{"compound": "rock-salt MgO with 2 Ca for Mg in 16 formula units", "system": "one quasi-random cell, stress-free", "method": "PBEsol", "remark": "not checked against measurements", "energy relative to 0.875 rock-salt MgO + 0.125 rock-salt CaO [meV per formula unit]": 89.2}